Relaxed structures from a DFT study of interstitial Fe in SiC (P63mc)

They can include metastable forms and reference structures, such as a clean host or a free molecule. Learned potentials proposed many of the starting structures, and made any amorphous part.

A periodic cell (C48FeSi48, charge +1, atomic moments summing to 2.6 μB), relaxed in r2SCAN:
97
Lattice="0 0 10.0772 9.2335 5.3309 0 0 10.6619 0" pbc="T T T"
Si 4.615 2.666 0.01
Si 3.08 5.347 0.012
Si 6.135 5.325 0.009
Si 1.537 7.992 0.006
Si 4.626 7.986 0.013
Si 7.688 8 0.005
Si 6.169 10.658 0.013
Si 9.228 10.678 0.013
Si 7.678 13.314 0.009
Fe 1.459 0.844 1.274
C 4.629 2.673 1.894
C 1.54 2.756 1.925
C 0.001 5.338 1.899
C 3.087 5.339 1.897
C 6.15 5.333 1.896
C 9.165 5.295 1.916
C 1.543 7.964 1.894
C 4.622 7.993 1.9
C 7.665 8.018 1.893
C 3.165 10.616 1.929
C 6.168 10.666 1.897
C 7.693 13.32 1.896
Si 4.614 4.447 2.531
Si 1.549 4.487 2.546
Si 3.092 7.101 2.533
Si 6.146 7.103 2.533
Si 4.661 9.758 2.546
Si 7.696 9.791 2.533
Si 6.158 12.434 2.532
Si 9.225 12.435 2.533
Si 7.656 15.081 2.543
Si 9.157 7.211 2.611
Si 1.597 9.663 2.609
Si 3.134 12.466 2.574
C 3.077 1.777 4.438
C 4.612 4.441 4.422
C 7.684 4.437 4.427
C 1.539 4.457 4.43
C 3.08 7.109 4.425
C 6.156 7.104 4.425
C 4.63 9.766 4.431
C 7.697 9.776 4.425
C 6.151 12.436 4.422
C 9.23 12.442 4.425
C 9.223 7.117 4.458
C 1.542 9.761 4.457
Si 6.148 5.329 5.048
Si 9.223 5.325 5.045
Si 7.689 13.322 5.049
Si 1.54 2.682 5.051
Si 4.622 2.669 5.054
Si 3.08 5.335 5.053
Si 1.54 7.978 5.063
Si 4.621 7.992 5.053
Si 7.678 8.008 5.064
Si 3.093 10.655 5.051
Si 6.16 10.662 5.053
Si 9.232 10.668 5.053
C 1.538 2.675 6.933
C 4.617 2.666 6.936
C 3.078 5.334 6.936
C 6.147 5.328 6.931
C 9.226 5.327 6.93
C 1.54 7.987 6.94
C 4.618 7.993 6.937
C 7.686 8.003 6.939
C 3.086 10.656 6.932
C 6.157 10.662 6.937
C 9.231 10.666 6.936
C 7.687 13.322 6.931
Si 7.678 6.224 7.544
Si 1.545 11.552 7.52
Si 9.229 14.199 7.544
Si 3.084 3.561 7.555
Si 6.155 3.554 7.566
Si 1.539 6.214 7.571
Si 4.615 6.219 7.567
Si 3.08 8.875 7.557
Si 6.15 8.889 7.571
Si 9.225 8.892 7.556
Si 7.693 11.549 7.567
Si 4.625 11.553 7.556
C 1.516 0.878 9.385
C 7.652 6.23 9.438
C 9.22 14.177 9.438
C 3.094 3.572 9.451
C 6.151 3.552 9.462
C 1.539 6.219 9.464
C 4.614 6.22 9.461
C 3.084 8.862 9.452
C 6.154 8.887 9.465
C 9.214 8.905 9.45
C 7.692 11.549 9.461
C 4.638 11.557 9.452
Si 9.137 5.278 9.948
Si 1.539 2.775 10.045
Si 3.172 10.611 10.053

A periodic cell (C48FeSi48, charge +3, atomic moments summing to 4 μB), relaxed in r2SCAN:
97
Lattice="0 0 10.0772 9.2335 5.3309 0 0 10.6619 0" pbc="T T T"
Fe 1.555 11.55 1.259
C 1.553 2.706 1.899
C 0.005 5.322 1.882
C 3.099 5.325 1.882
C 6.172 5.339 1.882
C 1.552 7.957 1.881
C 4.621 7.99 1.882
C 7.676 8.012 1.882
C 3.128 10.639 1.898
C 6.169 10.668 1.883
C 4.666 13.345 1.882
C 7.718 13.322 1.882
C 9.211 15.97 1.902
Si 1.553 4.498 2.539
Si 4.639 4.459 2.53
Si 0.003 7.089 2.529
Si 3.101 7.09 2.529
Si 6.149 7.105 2.529
Si 4.681 9.743 2.539
Si 7.7 9.787 2.529
Si 6.189 12.435 2.53
Si 7.658 15.073 2.541
Si 9.123 7.175 2.622
Si 1.551 9.628 2.622
Si 3.218 12.51 2.623
C 1.554 4.441 4.416
C 4.634 4.443 4.414
C 0.014 7.103 4.413
C 3.092 7.105 4.414
C 6.167 7.108 4.414
C 4.632 9.772 4.416
C 7.707 9.772 4.414
C 6.173 12.438 4.414
C 7.707 15.102 4.417
C 0.006 1.78 4.452
C 1.554 9.762 4.452
C 3.103 12.444 4.453
Si 0.01 5.33 5.041
Si 3.099 5.332 5.041
Si 6.167 5.335 5.042
Si 4.63 7.989 5.041
Si 6.176 10.665 5.042
Si 7.712 13.319 5.042
Si 1.555 2.679 5.052
Si 1.553 7.966 5.057
Si 7.684 8.008 5.058
Si 0.002 10.652 5.052
Si 3.107 10.653 5.051
Si 4.659 13.341 5.059
C 1.554 2.672 6.935
C 0.015 5.332 6.921
C 3.093 5.333 6.921
C 6.166 5.328 6.923
C 1.554 7.986 6.93
C 4.635 7.994 6.922
C 7.703 7.998 6.931
C 0.007 10.656 6.935
C 3.101 10.656 6.934
C 6.175 10.659 6.922
C 4.64 13.33 6.932
C 7.707 13.323 6.922
Si 0.001 3.565 7.535
Si 3.109 3.566 7.534
Si 7.691 6.224 7.535
Si 0.012 8.863 7.535
Si 3.097 8.863 7.535
Si 1.555 11.548 7.493
Si 4.653 11.555 7.535
Si 1.555 6.21 7.554
Si 4.632 6.219 7.55
Si 6.165 8.887 7.554
Si 7.711 11.548 7.55
Si 6.179 14.218 7.555
C 3.119 3.576 9.435
C 4.633 6.219 9.446
C 7.676 6.229 9.436
C 0.009 8.849 9.435
C 3.099 8.85 9.435
C 9.222 8.906 9.435
C 1.555 11.549 9.407
C 7.71 11.548 9.446
C 4.666 11.56 9.435
C 1.554 6.213 9.45
C 6.168 8.884 9.451
C 6.174 14.216 9.451
Si 1.553 2.807 9.965
Si 3.217 10.588 9.966
Si 9.124 15.919 9.966
Si 6.147 5.323 10.072
Si 0.007 5.351 10.072
Si 3.099 5.352 10.072
Si 1.553 7.979 10.068
Si 4.647 7.978 10.073
Si 7.696 8.002 10.069
Si 6.193 10.653 10.073
Si 4.644 13.333 10.069
Si 7.693 13.308 10.072

A periodic cell (C48FeSi48, charge +3, atomic moments summing to 0.9 μB), relaxed in r2SCAN with forces of up to 0.23 eV/Å left:
97
Lattice="0 0 10.0772 9.2335 5.3309 0 0 10.6619 0" pbc="T T T"
Fe 1.562 11.557 1.268
C 1.533 2.7 1.901
C 0.006 5.321 1.881
C 3.096 5.323 1.883
C 6.168 5.337 1.883
C 1.551 7.959 1.882
C 4.618 7.993 1.882
C 7.674 8.011 1.881
C 3.118 10.629 1.896
C 6.167 10.666 1.883
C 4.661 13.341 1.878
C 7.715 13.32 1.882
C 9.207 15.965 1.895
Si 1.555 4.497 2.539
Si 4.636 4.455 2.53
Si 0.004 7.094 2.53
Si 3.1 7.091 2.529
Si 6.154 7.104 2.528
Si 4.681 9.744 2.543
Si 7.701 9.786 2.528
Si 6.188 12.433 2.531
Si 7.665 15.077 2.54
Si 9.139 7.184 2.608
Si 1.562 9.64 2.612
Si 3.216 12.503 2.617
C 0.004 1.78 4.444
C 1.554 4.439 4.416
C 4.632 4.441 4.413
C 0.014 7.103 4.413
C 3.092 7.103 4.414
C 6.167 7.107 4.412
C 1.551 9.761 4.446
C 4.631 9.771 4.418
C 7.707 9.773 4.412
C 3.103 12.44 4.448
C 6.172 12.436 4.414
C 7.706 15.101 4.418
Si 0.008 5.331 5.041
Si 3.099 5.33 5.043
Si 6.165 5.333 5.041
Si 4.63 7.987 5.043
Si 0.001 10.654 5.047
Si 6.176 10.664 5.043
Si 7.71 13.319 5.042
Si 1.552 2.674 5.051
Si 1.553 7.967 5.056
Si 7.685 8.008 5.055
Si 3.101 10.65 5.054
Si 4.656 13.339 5.057
C 1.555 2.67 6.935
C 0.016 5.332 6.921
C 3.094 5.332 6.923
C 6.168 5.328 6.921
C 1.554 7.986 6.93
C 4.634 7.993 6.923
C 7.702 7.999 6.929
C 0.007 10.656 6.933
C 3.099 10.657 6.938
C 6.175 10.659 6.923
C 4.639 13.33 6.931
C 7.708 13.324 6.922
Si 0.001 3.565 7.535
Si 3.109 3.565 7.536
Si 7.692 6.225 7.537
Si 0.013 8.865 7.537
Si 3.097 8.864 7.537
Si 1.554 11.547 7.5
Si 4.652 11.555 7.536
Si 1.555 6.211 7.554
Si 4.634 6.218 7.551
Si 6.166 8.887 7.555
Si 7.711 11.549 7.55
Si 6.178 14.218 7.554
C 3.118 3.575 9.438
C 4.633 6.219 9.446
C 7.68 6.228 9.436
C 0.01 8.853 9.437
C 3.099 8.855 9.437
C 9.226 8.904 9.435
C 1.548 11.548 9.418
C 7.711 11.55 9.446
C 4.663 11.561 9.436
C 6.177 14.218 9.449
C 1.556 6.215 9.451
C 6.168 8.887 9.451
Si 1.555 2.796 9.968
Si 3.212 10.596 9.979
Si 9.139 15.928 9.972
Si 6.151 5.325 10.072
Si 0.009 5.351 10.071
Si 3.099 5.353 10.073
Si 1.553 7.981 10.069
Si 4.647 7.98 10.071
Si 7.697 8.001 10.067
Si 6.193 10.656 10.072
Si 4.647 13.335 10.065
Si 7.696 13.312 10.073

A periodic cell (C48FeSi48, charge +3, atomic moments summing to 2.6 μB), relaxed in r2SCAN with forces of up to 0.10 eV/Å left:
97
Lattice="0 0 10.0772 9.2335 5.3309 0 0 10.6619 0" pbc="T T T"
Fe 1.558 11.534 1.243
C 1.547 2.725 1.912
C 0.008 5.325 1.882
C 3.101 5.332 1.883
C 6.17 5.337 1.881
C 1.55 7.953 1.88
C 4.625 7.996 1.882
C 7.679 8.01 1.878
C 3.13 10.626 1.901
C 6.171 10.667 1.881
C 4.653 13.338 1.88
C 7.712 13.322 1.884
C 9.201 15.969 1.891
Si 1.563 4.497 2.542
Si 4.638 4.454 2.528
Si 0.004 7.094 2.53
Si 3.108 7.093 2.529
Si 6.161 7.103 2.528
Si 4.686 9.75 2.545
Si 7.708 9.786 2.527
Si 6.185 12.436 2.53
Si 7.67 15.08 2.544
Si 3.188 1.846 2.604
Si 9.156 7.188 2.599
Si 1.574 9.627 2.614
C 0.006 1.782 4.439
C 1.552 4.448 4.418
C 4.63 4.441 4.412
C 0.012 7.106 4.413
C 3.093 7.104 4.413
C 6.169 7.106 4.411
C 1.553 9.759 4.446
C 4.635 9.77 4.417
C 7.707 9.774 4.411
C 3.098 12.443 4.441
C 6.169 12.437 4.414
C 7.705 15.101 4.419
Si 1.549 2.679 5.05
Si 0.006 5.333 5.044
Si 3.096 5.33 5.046
Si 6.163 5.331 5.043
Si 4.63 7.986 5.043
Si 0 10.656 5.046
Si 3.102 10.655 5.049
Si 6.173 10.664 5.045
Si 7.706 13.32 5.044
Si 1.552 7.966 5.059
Si 7.687 8.008 5.054
Si 4.647 13.337 5.057
C 1.553 2.672 6.932
C 0.013 5.333 6.923
C 3.094 5.331 6.925
C 6.168 5.327 6.921
C 1.554 7.986 6.931
C 4.635 7.991 6.921
C 7.702 7.999 6.927
C 0.008 10.656 6.929
C 3.098 10.656 6.932
C 6.175 10.66 6.924
C 4.637 13.329 6.931
C 7.707 13.324 6.923
Si 0.001 3.564 7.538
Si 3.104 3.562 7.54
Si 7.692 6.224 7.536
Si 0.012 8.866 7.538
Si 3.097 8.864 7.536
Si 1.551 11.549 7.5
Si 4.647 11.553 7.538
Si 1.553 6.209 7.556
Si 4.632 6.216 7.552
Si 6.165 8.886 7.554
Si 7.71 11.55 7.553
Si 6.175 14.217 7.556
C 3.116 3.575 9.44
C 4.633 6.217 9.447
C 7.678 6.225 9.432
C 3.1 8.848 9.432
C 0.009 8.852 9.435
C 6.17 8.885 9.45
C 9.224 8.906 9.436
C 1.547 11.553 9.407
C 4.663 11.556 9.437
C 7.71 11.55 9.447
C 1.556 6.215 9.451
C 6.173 14.214 9.451
Si 1.552 2.806 9.992
Si 3.22 10.581 9.989
Si 9.129 15.923 9.985
Si 6.152 5.324 10.071
Si 0.01 5.352 10.073
Si 3.1 5.352 10.075
Si 1.553 7.981 10.068
Si 4.65 7.977 10.072
Si 7.701 7.998 10.066
Si 6.196 10.654 10.072
Si 4.642 13.33 10.069
Si 7.696 13.312 10.074

A periodic cell (C48FeSi48, charge +1, atomic moments summing to 2.6 μB), relaxed in r2SCAN with forces of up to 0.25 eV/Å left:
97
Lattice="0 0 10.0772 9.2335 5.3309 0 0 10.6619 0" pbc="T T T"
Si 0.01 5.346 0.003
Si 3.095 5.347 0.002
Si 6.15 5.324 0
Si 4.642 7.984 0.003
Si 6.186 10.655 0.003
Si 7.694 13.313 -0.001
Fe 1.52 11.531 1.218
C 1.552 2.753 1.914
C 0.019 5.335 1.889
C 3.102 5.34 1.886
C 6.17 5.329 1.888
C 1.553 7.97 1.882
C 4.639 7.992 1.889
C 7.684 8.008 1.881
C 3.178 10.609 1.92
C 6.186 10.661 1.887
C 4.644 13.332 1.883
C 7.709 13.321 1.887
C 9.182 15.954 1.881
Si 4.63 4.446 2.523
Si 1.566 4.483 2.539
Si 0.007 7.103 2.523
Si 3.106 7.105 2.522
Si 6.162 7.099 2.523
Si 4.676 9.757 2.541
Si 7.716 9.784 2.522
Si 6.174 12.431 2.523
Si 7.681 15.083 2.542
Si 9.187 7.188 2.582
Si 1.602 9.684 2.581
Si 3.149 12.461 2.566
C 0.011 1.778 4.437
C 4.627 4.44 4.412
C 1.555 4.456 4.423
C 0.012 7.109 4.414
C 3.096 7.11 4.413
C 6.172 7.102 4.414
C 1.554 9.767 4.436
C 4.648 9.763 4.424
C 7.715 9.772 4.413
C 3.095 12.438 4.429
C 6.168 12.433 4.412
C 7.698 15.096 4.425
Si 1.557 2.678 5.037
Si 0.014 5.335 5.042
Si 3.096 5.336 5.042
Si 6.163 5.327 5.04
Si 1.555 7.981 5.046
Si 4.637 7.99 5.043
Si 7.698 8.002 5.046
Si 0.004 10.654 5.037
Si 3.108 10.654 5.037
Si 6.178 10.659 5.042
Si 4.64 13.33 5.043
Si 7.705 13.32 5.041
C 1.554 2.672 6.924
C 0.014 5.333 6.926
C 3.094 5.333 6.925
C 6.163 5.327 6.923
C 1.554 7.989 6.924
C 4.634 7.991 6.926
C 7.704 7.999 6.924
C 0.01 10.657 6.925
C 3.101 10.655 6.922
C 6.175 10.66 6.926
C 4.633 13.327 6.925
C 7.704 13.321 6.923
Si 0.007 3.559 7.543
Si 3.1 3.56 7.544
Si 7.696 6.222 7.536
Si 0.012 8.869 7.537
Si 3.095 8.873 7.544
Si 1.561 11.549 7.517
Si 4.641 11.551 7.545
Si 1.554 6.214 7.556
Si 4.631 6.218 7.558
Si 6.167 8.886 7.557
Si 7.71 11.548 7.558
Si 6.172 14.215 7.555
C 3.111 3.573 9.438
C 7.667 6.229 9.427
C 0.003 8.846 9.428
C 3.098 8.855 9.438
C 9.223 8.905 9.436
C 1.538 11.544 9.389
C 4.657 11.556 9.439
C 1.553 6.218 9.451
C 4.629 6.218 9.451
C 6.168 8.885 9.451
C 7.708 11.548 9.451
C 6.168 14.214 9.451
Si 1.549 2.795 10.042
Si 9.126 15.925 9.996
Si 1.551 7.991 10.073
Si 7.701 7.997 10.072
Si 3.206 10.593 10.054
Si 4.63 13.325 10.076

A periodic cell (C92FeSi92, charge +3, atomic moments summing to 4 μB), relaxed in r2SCAN:
185
Lattice="1.5389 7.9964 10.0772 10.7724 7.9964 0 -9.2335 10.6619 0" pbc="T T T"
Si 3.087 5.359 -0.001
Si -1.537 7.997 0.001
Si 1.538 8.001 0.005
Si 4.613 8 0.001
Si -3.048 10.654 -0.001
Si 0.005 10.658 0.003
Si 3.076 10.66 0.004
Si 6.15 10.662 -0.001
Si -1.536 13.324 0.001
Si 1.539 13.32 0.002
Si 4.617 13.319 0.001
Fe -7.694 11.55 1.262
C 1.539 2.71 1.902
C -0.008 5.333 1.887
C 3.085 5.334 1.888
C -4.62 7.989 1.886
C -1.543 7.996 1.889
C 1.538 7.995 1.893
C 4.617 7.998 1.889
C 7.69 8.003 1.885
C -6.117 10.64 1.902
C -3.072 10.667 1.887
C 0 10.66 1.89
C 3.075 10.658 1.892
C 6.147 10.662 1.887
C 9.201 10.68 1.883
C -4.584 13.346 1.885
C -1.529 13.328 1.888
C 1.539 13.318 1.889
C 4.616 13.317 1.888
C 7.686 13.329 1.886
C -3.071 15.999 1.886
C 0.004 15.985 1.885
C 3.078 15.955 1.885
C 1.501 18.635 1.901
Si -1.556 4.466 2.528
Si 1.538 4.507 2.539
Si -3.073 7.103 2.523
Si -0.003 7.119 2.521
Si 3.078 7.12 2.522
Si 6.148 7.109 2.522
Si -4.56 9.741 2.542
Si -1.529 9.768 2.523
Si 1.538 9.773 2.521
Si 4.611 9.774 2.521
Si 7.665 9.776 2.527
Si -3.048 12.44 2.529
Si 0.004 12.432 2.523
Si 3.077 12.431 2.523
Si 6.152 12.435 2.523
Si -4.6 15.128 2.527
Si -1.542 15.099 2.524
Si 1.527 15.076 2.53
Si 4.629 15.076 2.53
Si -0.056 17.737 2.54
Si 10.648 9.845 2.622
Si -6.031 12.51 2.624
Si 3.078 17.626 2.625
C 1.539 4.445 4.416
C -0.003 7.107 4.413
C 3.077 7.107 4.415
C -4.615 9.773 4.419
C -1.54 9.772 4.413
C 1.536 9.771 4.416
C 4.615 9.771 4.417
C 7.693 9.774 4.417
C -3.076 12.44 4.418
C 0 12.437 4.415
C 3.077 12.437 4.418
C 6.155 12.437 4.415
C 9.23 12.439 4.416
C -4.613 15.106 4.416
C -1.537 15.104 4.413
C 1.54 15.102 4.419
C 4.616 15.103 4.419
C 7.692 15.104 4.413
C -3.076 17.77 4.413
C -0.001 17.768 4.417
C -6.147 12.445 4.453
C 3.079 17.761 4.454
C 1.531 20.44 4.451
Si -0.01 5.335 5.039
Si -1.544 7.996 5.035
Si 1.535 7.995 5.027
Si 4.618 7.995 5.027
Si -3.069 10.665 5.045
Si -0.003 10.661 5.032
Si 3.075 10.661 5.026
Si 6.151 10.664 5.033
Si -1.533 13.328 5.041
Si 1.537 13.322 5.037
Si 4.617 13.323 5.036
Si 7.688 13.33 5.039
Si -6.148 15.996 5.038
Si -3.071 15.994 5.037
Si -0.001 15.984 5.044
Si 6.157 15.985 5.046
Si -1.544 18.661 5.04
Si 9.21 10.675 5.063
Si -4.592 13.341 5.066
Si 3.078 15.967 5.067
Si 1.527 18.651 5.063
Si 4.63 18.652 5.065
Si 3.078 21.339 5.063
C 1.532 7.994 6.927
C -3.079 10.661 6.928
C -0.004 10.664 6.922
C 3.077 10.67 6.928
C 6.159 10.663 6.922
C -4.614 13.327 6.939
C -1.538 13.326 6.927
C 1.539 13.333 6.924
C 4.618 13.332 6.924
C 7.692 13.326 6.926
C 10.767 13.325 6.923
C -6.155 15.99 6.924
C -3.071 15.989 6.922
C 0.002 15.992 6.927
C 3.078 15.99 6.94
C 6.153 15.993 6.928
C 9.227 15.991 6.921
C -4.61 18.655 6.927
C -1.532 18.655 6.923
C 1.54 18.656 6.935
C 4.616 18.657 6.936
C -0.003 21.324 6.937
C 3.078 21.324 6.935
Si -0.019 8.89 7.53
Si 3.078 8.886 7.489
Si 1.526 11.562 7.532
Si 4.629 11.562 7.532
Si -7.7 16.867 7.531
Si -4.609 16.866 7.531
Si -3.061 19.551 7.532
Si -1.544 11.552 7.556
Si 7.695 11.555 7.56
Si -3.072 14.213 7.56
Si -0.003 14.216 7.558
Si 3.078 14.214 7.563
Si 6.158 14.218 7.558
Si 9.227 14.216 7.553
Si -1.535 16.878 7.556
Si 1.537 16.878 7.569
Si 4.619 16.878 7.569
Si 7.69 16.882 7.557
Si 0.001 19.546 7.563
Si 3.078 19.545 7.568
Si 6.159 19.544 7.566
Si 1.536 22.212 7.561
Si 4.619 22.209 7.562
C 3.079 8.886 9.406
C 1.514 11.574 9.436
C 4.643 11.574 9.436
C 9.233 14.216 9.45
C -4.609 16.847 9.435
C 10.74 16.892 9.434
C -3.044 19.557 9.436
C 3.071 24.844 9.434
C -1.541 11.549 9.452
C -3.077 14.208 9.453
C -0.006 14.22 9.452
C 3.078 14.216 9.457
C 6.16 14.222 9.453
C -1.539 16.881 9.453
C 1.538 16.88 9.458
C 4.614 16.88 9.459
C 7.686 16.883 9.452
C 0.008 19.547 9.455
C 3.078 19.545 9.457
C 6.153 19.543 9.456
C -1.537 22.213 9.455
C 1.538 22.205 9.453
C 4.617 22.21 9.455
Si 3.078 10.805 9.969
Si 12.188 15.923 9.968
Si -4.493 18.587 9.968
Si -0.015 10.671 10.07
Si -1.54 13.326 10.076
Si 7.694 13.33 10.075
Si 1.53 13.357 10.076
Si -3.058 15.97 10.075
Si 9.204 15.988 10.073
Si -3.063 21.332 10.071
Si 1.519 23.968 10.075
Si 4.617 23.971 10.072

A periodic cell (C48FeSi48, charge +3, net moment 5 μB), relaxed in HSE06 with forces of up to 0.18 eV/Å left:
97
Lattice="0 0 10.0772 9.2335 5.3309 0 0 10.6619 0" pbc="T T T"
Fe 1.555 11.549 1.259
C 1.552 2.694 1.895
C 0.008 5.323 1.883
C 3.097 5.324 1.883
C 6.172 5.336 1.882
C 1.553 7.954 1.884
C 4.623 7.992 1.882
C 7.674 8.015 1.882
C 3.118 10.643 1.894
C 6.167 10.667 1.882
C 4.664 13.344 1.881
C 7.715 13.324 1.883
C 9.222 15.976 1.898
Si 1.552 4.492 2.538
Si 4.638 4.458 2.528
Si 0 7.09 2.529
Si 3.104 7.089 2.529
Si 6.15 7.103 2.529
Si 4.676 9.745 2.537
Si 7.7 9.79 2.529
Si 6.188 12.434 2.528
Si 7.664 15.077 2.537
Si 9.116 7.18 2.63
Si 1.551 9.621 2.63
Si 3.222 12.512 2.631
C 1.552 4.445 4.414
C 4.631 4.44 4.412
C 0.014 7.106 4.414
C 3.092 7.103 4.414
C 6.169 7.105 4.413
C 4.633 9.768 4.414
C 7.707 9.774 4.413
C 6.17 12.437 4.413
C 7.705 15.1 4.414
C 0.004 1.78 4.458
C 1.552 9.759 4.458
C 3.1 12.441 4.458
Si 0.008 5.333 5.041
Si 3.098 5.331 5.042
Si 6.164 5.331 5.04
Si 4.631 7.987 5.041
Si 6.175 10.663 5.041
Si 7.708 13.318 5.04
Si 1.552 2.683 5.052
Si 1.555 7.963 5.06
Si 7.683 8.011 5.059
Si 3.109 10.649 5.052
Si 4.657 13.34 5.059
Si 9.231 15.981 5.052
C 1.554 2.671 6.936
C 0.014 5.334 6.922
C 3.094 5.332 6.923
C 6.17 5.327 6.921
C 1.554 7.984 6.934
C 4.635 7.991 6.922
C 7.7 8 6.932
C 0.01 10.657 6.936
C 3.097 10.657 6.936
C 6.173 10.659 6.922
C 4.641 13.33 6.932
C 7.707 13.324 6.921
Si 0 3.567 7.532
Si 3.11 3.565 7.534
Si 4.634 6.216 7.549
Si 7.692 6.225 7.533
Si 0.012 8.863 7.533
Si 3.099 8.863 7.533
Si 1.554 11.55 7.502
Si 7.709 11.549 7.549
Si 4.651 11.555 7.533
Si 1.555 6.208 7.556
Si 6.163 8.888 7.555
Si 6.179 14.218 7.554
C 3.122 3.579 9.434
C 4.634 6.218 9.445
C 7.676 6.229 9.433
C 0.008 8.848 9.434
C 3.104 8.846 9.433
C 9.222 8.911 9.433
C 1.556 11.55 9.419
C 4.669 11.559 9.434
C 7.712 11.551 9.445
C 1.556 6.219 9.453
C 6.172 8.885 9.452
C 6.174 14.216 9.451
Si 1.554 2.816 9.958
Si 3.224 10.584 9.958
Si 9.119 15.917 9.959
Si 6.148 5.324 10.072
Si 0.01 5.355 10.072
Si 3.1 5.354 10.073
Si 1.554 7.984 10.07
Si 4.651 7.976 10.072
Si 7.7 8.001 10.068
Si 6.197 10.655 10.072
Si 4.644 13.332 10.067
Si 7.693 13.309 10.072

A periodic cell (C48FeSi48, charge -1, net moment 1 μB), relaxed in HSE06 with forces of up to 0.12 eV/Å left:
97
Lattice="0 0 10.0772 9.2335 5.3309 0 0 10.6619 0" pbc="T T T"
Si 4.605 2.659 0.013
Si 0 5.336 0.018
Si 3.076 5.337 0.018
Si 6.149 5.33 0.014
Si 1.539 8.008 0.015
Si 4.62 7.996 0.018
Si 7.703 7.992 0.014
Si 6.158 10.658 0.018
Si 7.689 13.322 0.015
Fe 1.504 0.868 1.319
C 4.62 2.668 1.9
C 1.531 2.787 1.913
C 0.003 5.35 1.904
C 6.14 5.326 1.902
C 9.124 5.282 1.87
C 3.083 5.35 1.903
C 1.541 7.984 1.903
C 4.634 7.988 1.904
C 7.683 8.007 1.903
C 3.19 10.598 1.924
C 6.176 10.657 1.903
C 7.683 13.316 1.902
Si 4.604 4.444 2.528
Si 7.673 4.431 2.524
Si 1.543 4.471 2.531
Si 3.088 7.117 2.529
Si 6.158 7.097 2.528
Si 4.648 9.761 2.534
Si 7.707 9.779 2.528
Si 6.15 12.428 2.528
Si 9.225 12.446 2.529
Si 9.209 7.152 2.584
Si 1.575 9.738 2.574
Si 3.093 12.443 2.554
C 3.078 1.778 4.434
C 4.606 4.441 4.425
C 7.67 4.428 4.421
C 1.537 4.468 4.427
C 3.08 7.114 4.426
C 6.156 7.1 4.426
C 9.225 7.109 4.449
C 1.534 9.766 4.443
C 4.638 9.76 4.43
C 7.701 9.773 4.426
C 6.149 12.431 4.425
C 9.227 12.444 4.426
Si 1.539 2.681 5.035
Si 4.614 2.664 5.048
Si 6.148 5.324 5.048
Si 9.216 5.32 5.032
Si 3.09 10.655 5.034
Si 7.684 13.324 5.048
Si 0.001 5.338 5.052
Si 3.075 5.338 5.051
Si 1.538 7.993 5.053
Si 4.623 7.994 5.053
Si 7.689 7.998 5.054
Si 6.161 10.656 5.053
C 1.536 2.672 6.917
C 4.618 2.666 6.933
C 3.076 5.334 6.938
C 6.147 5.329 6.935
C 9.223 5.325 6.912
C 1.539 7.99 6.935
C 4.617 7.993 6.941
C 7.688 8 6.935
C 3.081 10.657 6.917
C 6.157 10.661 6.939
C 9.23 10.665 6.94
C 7.688 13.322 6.935
Si 1.534 0.887 7.542
Si 3.078 3.553 7.561
Si 6.154 3.553 7.572
Si 1.538 6.218 7.576
Si 4.614 6.219 7.575
Si 7.69 6.22 7.554
Si 3.076 8.886 7.564
Si 6.153 8.885 7.576
Si 9.232 8.884 7.563
Si 7.692 11.549 7.575
Si 4.614 11.551 7.563
Si 9.232 14.212 7.554
C 1.523 0.888 9.354
C 3.093 3.57 9.449
C 7.668 6.228 9.439
C 9.227 14.187 9.439
C 6.152 3.552 9.467
C 1.54 6.225 9.469
C 4.615 6.221 9.467
C 3.084 8.873 9.455
C 6.159 8.884 9.469
C 9.225 8.899 9.453
C 7.693 11.549 9.467
C 4.632 11.554 9.451
Si 9.176 15.956 10.025
Si 1.547 2.706 10.055
Si 3.108 10.65 10.065
